Simulation summary

Within r²SCAN-D4//ωB97X-D3(BJ), the gas-phase dissociative electron attachment e⁻ + SnH3Me → SnH3⁻ + CH3 (remark: not checked against measurements) is found to have a thermochemical threshold energy at 0 K of 0.81 eV.
The reaction SiCl2(g) + H* → SiHCl2* (insertion in a surface bond) at a surface Si atom on strained Si(001)-2x1:H (−3.0% in-plane, negative for compression) (surface supercell of 2.22 nm²) was studied in transition-state theory on ωB97M-V//r²SCAN+rVV10 (remark: not checked against measurements), where its log10 of the rate constant of crossing the barrier in s⁻¹ (from the adsorbed state, 800 °C) equals 9.1 and its log10 of the rate constant of crossing the barrier in s⁻¹ (from the adsorbed state, 1000 °C) equals 9.6.
the reaction Mo(C6H6)(CO)3* + O* → Mo(cyclo[CCHCHCHCHCH])(CO)3* + OH* on Mo(110) was studied in optB88-vdW//rev-vdW-DF2 (remark: this method puts whole depositions too far uphill), where its reaction energy (each species adsorbed separately) equals 0.99 eV.
Within RPBE//r²SCAN+rVV10, the reaction O-H* + SiMe3(NMe2) + NH3 → O-SiMe3* + HNMe2 + NH3 (first ligand exchange) on alpha-cristobalite SiO2 (101) surface, single silanol coverage 4.9 /nm² (surface supercell of 1.63 nm²) (remark: not checked against measurements) is found to have a co-adsorption energy of both molecules before reaction (negative if bound) of -0.25 eV, a reaction energy (from the separated reactants to the separated products) of -0.72 eV, a reaction energy (from the separated reactants to the separated products, at the best site found) of -0.68 eV, a reaction energy (from the separated reactants to the adsorbed products, before desorption) of -1.21 eV and a desorption energy of both gaseous products of 0.48 eV.
Within scalar-relativistic CCSD(T), an isolated neutral K–As atom pair (lowest electronic state found, head-on collision, vs. center-of-mass energy) (remark: not checked against measurements) is found to have a distance of closest approach (at 1 eV) of 2.239 Å, a distance of closest approach (at 3 eV) of 1.972 Å, a distance of closest approach (at 10 eV) of 1.618 Å, a distance of closest approach (at 30 eV) of 1.327 Å, a distance of closest approach (at 100 eV) of 1.031 Å and a distance of closest approach (at 300 eV) of 0.762 Å.
Within r²SCAN+rVV10, H2O adsorbed on a fluorinated α-Al2O3(1-102) surface bearing 8.2 terminal F/nm² and 8.2 bridging F/nm² (molecular adsorption, coverage 0.82 nm⁻²) (remark: the surface is metastable, as it has a lower form; a bond of the surface opens) is found to have a shortest bond from adsorbate O to surface Al of 1.85 Å, a shortest hydrogen bond (O-H···F, from the adsorbate's H to the acceptor) of 1.56 Å and a largest change in O-H bond length on adsorption of 0.041 Å.
The [001]-oriented step edge on the (110) face of tungsten (Im-3m) (obtained from the unreconstructed stepped (750) surface with single-layer steps and 13.4 Å terraces) was studied in GGA-PBEsol (remark: such dipoles came out smaller than the few measured ones), where its step dipole moment per period (positive if it lowers the work function) equals 0.281 D.
Within LAK ΔSCF on r²SCAN geometries, an O atom (neighbours Ga at 1.81 Å (which has 5 O), Zn at 1.92 Å (4 O), Zn at 1.93 Å (4 O); 3.36 Å from the defect) at an O vacancy (charge 0; the missing O was bonded to 2 In and 1 Ga; nearest metals Ga at 1.2 Å, In at 1.8 Å, In at 2.6 Å, Ga at 3.3 Å and Zn at 3.6 Å) in amorphous InGaZnO4 of low density (5.53 g/cm³) (remark: not checked against measurements; a learned potential made the glass) is found to have a core-level O 1s binding-energy shift (relative to its element's mean in the defect-free film) of -1.14 eV.
a free-standing (100) film of 6 cation layers cut from non-polar orthorhombic (Pbcn) Hf0.5Zr0.5O2 (indexed on a 4.9 × 5.7 × 5.2 Å cell, Hf and Zr in alternate planes, at +3% biaxial strain, bare) was studied in r²SCAN+rVV10 (remark: not checked against measurements), where its mean bond length of O bound to 2 cations (at the surface) equals 1.96 Å, its mean Bader charge of O bound to 2 cations (at the surface) equals -1.22 e, its mean bond length of O bound to 3 cations (at the surface) equals 2.09 Å and its mean Bader charge of O bound to 3 cations (at the surface) equals -1.31 e.
Within r²SCAN, the chlorine interstitial in rhodium silicide (Pnma) (remark: a host atom left its site as it relaxed; may depend on the cell's size) is found to have a relaxation volume (192-site supercell) of 23.6 Å³, a distance from the defect atom to the nearest Si atom of 2.13 Å and a Bader charge of the Cl defect atom of -0.67 e.
Within LC-ωPBE-D3(BJ)/SMD//B3LYP-D4, In(OH)F(H2O)–NHIn(OH)2(H2O) + H2O (aqueous In–N cleavage, InN cluster model) (microsolvated by 3 additional waters, hydrolysis in pure water) (remark: this method missed its lab check; the metal has fewer neighbors than in many solids, so may react far more easily than its film; the metal may hold too few waters; ωB97M-V's barriers on metals are below measured ones; forms with a further bridge, which can be much lower, were left out) is found to have a Gibbs energy barrier at 25 °C (largest rise from the reactants or any minimum reached first) of 68.5 kJ/mol and a log10 of the Eyring rate per bond in s⁻¹ (25 °C, in pure water) of 0.8.
A ruthenium-for-tungsten substitution in 2H-tungsten diselenide (best-case growth conditions for incorporation, μ_Ru = 0 eV and μ_W = -0.19 eV with the elemental standard states as zero) was studied in r²SCAN+rVV10 with HSE06 band edges (remark: a lower state may be missing; not checked against measurements), where its formation energy with Fermi level at valence band top (charge -1) equals 3.14 eV.
the reaction Ru(PhEt)* → Ru* + PhEt* on Ru(10-15) (PhEt: ethylbenzene) was studied in optB88-vdW//rev-vdW-DF2 (remark: the same calculation in rev-vdW-DF2 missed its lab check; the barrier may be too low, as DFT didn't follow the whole path), where its activation barrier from the adsorbed reactant equals 0.91 eV.
An O atom (neighbours In at 2.20 Å (which has 5 O), In at 2.21 Å (5 O), In at 2.30 Å (5 O), In at 2.37 Å (5 O); 2.26 Å from the defect) at an O vacancy holding one H (charge +1; as H on metal; the missing O was bonded to 4 In; nearest metals In at 1.9 Å, In at 2.3 Å, In at 2.3 Å, In at 2.4 Å and In at 3.8 Å) in amorphous mixed oxide of indium, gallium and zinc in the atomic proportions 5:1:6 was studied in r²SCAN (remark: not checked against measurements; a learned potential made the glass; without the cell's charged background, about 0.2 eV higher per unit of positive charge; with the core hole its sign may differ), where its initial-state O 1s binding-energy shift (relative to its element's mean in the defect-free film) equals 0.60 eV and its initial-state O 1s binding-energy shift (relative to the same atom without the defect) equals 0.57 eV.
Within RPBE//r²SCAN+rVV10, acetic acid adsorbed on clean (001) surface of C54-type TiSi2 (supercell area of 1.57 nm²) (remark: not checked against measurements; includes a rearrangement of the surface; the slab has a lower form) is found to have a molecular adsorption energy (negative if bound) of -0.93 eV.
Within B2GP-PLYP-D3(BJ)//ωB97X-D3(BJ), the gas-phase ion-pair formation e⁻ + Hacnac → CH3NHC(CH2)CHC(O)CH3⁺ (rearranged) + H⁻ + e⁻ (parent molecule: 4-methylamino-3-penten-2-one) (remark: not checked against measurements) is found to have a thermochemical threshold energy at 0 K of 10.28 eV.
Sn on Zr's site in monoclinic ZrO2 (P21/c) (charge +1, spin 1/2, about C1 symmetry, nucleus: O with 3 Zr at 2.05 to 2.22 Å, 2.65 Å from the atom with the most spin) was studied in DD-PBE0 on HSE06 geometries, where its isotropic ¹⁷O hyperfine coupling a equals -13.5 MHz, its axial ¹⁷O hyperfine coupling b (A∥ = a + 2b) equals -15.5 MHz, its quadrupole coupling eQVzz/h of ¹⁷O equals -1.98 MHz and its net spin on the atom (in its Voronoi cell) equals 0.092 electrons.
Within HSE06-D3//r²SCAN+rVV10, Hf(OtBu)4 adsorbed on hydroxylated monoclinic HfO2(-111), with 2.3 terminal OH and 2.3 bridging OH per nm² (molecular adsorption, coverage 0.57 nm⁻²) (remark: not checked against measurements) is found to have an adsorption energy (negative if bound) of -3.15 eV.
gaseous TeOCl2 (name: dichlorooxotellurium) was studied in B2GP-PLYP-D3(BJ)//ωB97X-D3(BJ) (remark: not checked against measurements), where its vertical ionization energy equals 10.81 eV, its adiabatic ionization energy equals 10.41 eV, its vertical electron affinity equals 0.89 eV and its anion vertical detachment energy equals 3.90 eV.
Within transition-state theory on optB88-vdW//r²SCAN+rVV10 (no better than guessing on published processes), the initial uptake of tetrakis(tert-butoxo)hafnium after the inhibitor acetylacetone (enol) (100 Pa; a full layer wherever it stays) on bare W(110) against amorphous Si3N4 having 4.3 NH2 and 4.3 NH sites per nm² (gas-phase precursor at a pressure of 10 Pa) (remark: r2SCAN+rVV10 missed its lab check on sticking probabilities; first steps on ideal surfaces, not a film's selectivity; one patch of a glass that a learned potential made; the limits are for a further step that takes 1 s or no time; the slab has a lower form; this approach missed its lab check on selectivity; uptake on W(110) may be too high) is found to have a lower limit of log10 of the uptake rate on W(110) over that on Si3N4 (150 °C) of 51.5, a lower limit of log10 of the uptake rate on W(110) over that on Si3N4 (250 °C) of 41.5, a lower limit of log10 of the uptake rate on W(110) over that on Si3N4 (350 °C) of 34.7, a upper limit of log10 of the uptake rate on W(110) over that on Si3N4 (150 °C) of 61.8, a upper limit of log10 of the uptake rate on W(110) over that on Si3N4 (250 °C) of 49.9 and a upper limit of log10 of the uptake rate on W(110) over that on Si3N4 (350 °C) of 41.8.
Within HSE06 on r²SCAN geometries, a Ga atom (bonded to 5 O; 3.26 Å from the defect) at interstitial H (charge +1; as a hydroxyl; nearest metals In at 2.5 Å, In at 2.7 Å, Zn at 2.8 Å, In at 2.9 Å and In at 3.0 Å) in amorphous mixed oxide of indium, gallium and zinc in the atomic proportions 5:1:3 (remark: such values missed their lab check; a learned potential made the glass) is found to have a quadrupole coupling C_Q of ⁷¹Ga of -26.6 MHz.
An antimony-for-copper substitution in cuprous oxide (Pn-3m) was studied in r²SCAN with HSE06 band edges, where its zero phonon line (hole capture at charge 0) equals 1.05 eV, its relaxation energy (hole capture at charge 0) equals 0.07 eV and its emission width at 300 K (hole capture at charge 0) equals 0.14 eV.
The reaction H2(g) + CH3* → H* + CH4(g) (exchange with a surface group; the molecule's H atom bonds to the surface group's C atom, and the rest of the molecule stays on the surface) at a surface In atom on otherwise H-terminated InN(0001) (3/4 ML H, with an H-terminated In neighbour, 1.30 nm² supercell) was studied in RPBE//r²SCAN+rVV10 (remark: not checked against measurements), where its adsorption energy before reaction (negative if bound) equals 0.03 eV, its reaction energy (from the separated reactants to the separated products) equals -0.42 eV, its reaction energy (from the separated reactants to the adsorbed products, before desorption) equals -0.30 eV and its desorption energy of the gaseous product equals -0.12 eV.
Within HSE06 on r²SCAN geometries, an O atom (bonded to 1 In, 1 Ga and 1 Zn at 1.85 to 1.99 Å) in amorphous In-Ga-Zn oxide (In:Ga:Zn = 1:1:4) (defect-free, quenched sample 3) (remark: such values missed their lab check; a learned potential made the glass) is found to have a quadrupole coupling C_Q of ¹⁷O of 5.55 MHz.
Within G₀W₀@r²SCAN + r²SCAN+rVV10 relaxation energies, an antimony-for-indium substitution in In3AlAs4 (indium aluminum arsenide) (P-43m) (ordered alloy) (remark: spin-orbit coupling matters here, and is left out; not converged with the cell's size; not checked against measurements) is found to have a transition level above valence band (+2/+1) of 0.74 eV and a transition level above valence band (+1/0) of 1.05 eV.
A lead-for-tantalum substitution in B-tantalum pentoxide (C2/c) (using elemental reference phases for the atomic chemical potentials) was studied in r²SCAN with HSE06 band edges (remark: not checked against measurements), where its formation energy with Fermi level in mid gap equals 8.34 eV and its most stable charge with Fermi level in mid gap equals -1 e.
SnO2 (P42/mnm) doped on the Sn site at an atomic ratio Hf/(Hf + Sn) = 3.12% (8.6×10²⁰ cm⁻³) (periodically repeated neutral dopants, lattice constants fixed at the undoped r2SCAN values, no SOC) was studied in r²SCAN (remark: the same calculation in HSE06 missed its lab check), where its calculated change in the band gap on doping (between the host-like band edges) equals 0.117 eV.
the reaction CH3C* → CH3* + C* on Si-terminated PtSi(011) (axes b < a < c) was studied in harmonic transition-state theory on RPBE//rev-vdW-DF2, where its log10 of the backward rate constant in s⁻¹ (300 °C, per site at unit coverages) equals -7.6.
An In atom (bonded to 6 O; 3.86 Å from the defect) at interstitial H (charge -1; as H on metal; nearest metals In at 1.8 Å, Zn at 2.2 Å, Zn at 2.9 Å, Zn at 2.9 Å and Ga at 3.1 Å) in amorphous In-Ga-Zn oxide (In:Ga:Zn = 1:3:2) was studied in LAK on r²SCAN geometries (remark: such values missed their lab check, which had only other elements; a learned potential made the glass; usually not the lowest form at this charge; includes a lasting rearrangement of the glass; the sign means little, as η is near 1), where its quadrupole coupling C_Q of ¹¹⁵In equals -158 MHz.
Within r²SCAN+rVV10, the 4-cation-layer free-standing (100) slab of NaCl-type MgO (Fm-3m) (pristine surface) (remark: not checked against measurements) is found to have a mean cation Bader charge in cation layer 1 (counted from the surface, mean of both faces) of 1.68 e and a mean cation Bader charge in cation layer 2 (counted from the surface, mean of both faces) of 1.67 e.
the surface reaction CH2CHCHCHCHCH_ads → CH2CHCHCCHCH_ads + H_ads on single-crystal Cu(111) was studied in harmonic transition-state theory on RPBE//rev-vdW-DF2, where its log10 of the forward rate constant in s⁻¹ (200 °C) equals 0.7, its log10 of the forward rate constant in s⁻¹ (300 °C) equals 2.9, its log10 of the forward rate constant in s⁻¹ (400 °C) equals 4.4 and its log10 of the backward rate constant in s⁻¹ (300 °C, per site at unit coverages) equals 7.1.
the gas-phase reaction Nb(NMe2)5 + HF → NbF(NMe2)4 + HNMe2 was studied in transition-state theory on r²SCAN-D4//PBE0-D3(BJ) (remark: not checked against measurements; the reactants first form a complex; the barrier from the reactants' complex may be much higher; at the collision or kT/h limit), where its log10 of the rate per molecule in s⁻¹ under 100 Pa of the co-reactant (300 °C) equals 6.9 and its log10 of the rate per molecule in s⁻¹ under 100 Pa of the co-reactant (400 °C) equals 6.9.